Simulation summary

low-density a-InGaZnO4 model with ρ = 5.24 g·cm⁻³, Ga atom (bonded to 5 O; 2.85 Å from the defect) at an O vacancy holding two H (charge +2; as one H on metal and a hydroxyl; the missing O was bonded to 2 Ga and 2 Zn; nearest metals Ga at 1.8 Å, Ga at 1.9 Å, Zn at 2.6 Å, Zn at 3.4 Å and Zn at 3.6 Å); r²SCAN (remark: not checked against measurements; a learned potential made the glass; includes a lasting rearrangement of the glass; without the cell's charged background, about 0.2 eV higher per unit of positive charge; with the core hole its sign may differ); Ga 1s binding energy shift without final-state effects, relative to the Ga average in the defect-free film -0.40 eV; initial-state ΔBE(Ga 1s) vs. the same atom without the defect 0.04 eV